Computed values

NiNbSi₂ (space group P4/nmm), neutral vacancy on the Si sublattice (4-fold site), calculated in a cell of 32 atoms
functional: DFT-PBEsol
near-Fermi-level density of states (DOS, window half-width ≈ 0.4 eV): 0.589 states/eV per atom
total magnetization of the cell: 0.000 Bohr magnetons
maximum local spin moment: 0.000 Bohr magnetons